First-principles data

compound, space group, system, method, remark, result
Pd2 Ti1, No. 139, "+3% [100] uniaxial strain, lateral dimensions fixed", LAK, -, "density of states within about 0.2 eV of the Fermi level 0.607 states/eV per atom; mean Fermi velocity 3.182 10⁵ m/s; energy relative to the unstrained cell 6.409 meV/atom; uniaxial stress, positive in tension 4.486 GPa"
Nb2Ni3RhAl6, I4mm, at 10 GPa, r2SCAN, -, density of states within about 0.4 eV of the Fermi level 0.431 states/eV per atom
Mn2 S6 Zr1, No. 164, -, HSE06, doubtful: the gap is so narrow that the bands may be crossed or inverted, theoretical band gap 0.06 eV
Ga1 O4 Ta1, No. 65, -, LDA, -, theoretical smallest direct gap 1.903 eV
Al2 As2 B1 P1, No. 156, "+1% (0001) biaxial strain, out-of-plane dimension fixed", HSE06, -, theoretical smallest direct gap 1.056 eV
Mg2 Nb2 Zr1, No. 139, in the Mg₂Hf₂Zr lattice, HSE06, -, density of states within about 0.2 eV of the Fermi level 0.960 states/eV per atom
Ba1 In2 O4, No. 141, in the BaAu₂O₄ lattice, PBEsol, -, static dielectric constant 10.8
Al1 Cd1 Sb1 Se1, No. 160, (0001)-plane biaxial strain: -2%, r2SCAN, -, lowest optical phonon at the zone centre (negative if imaginary) 43.53 cm⁻¹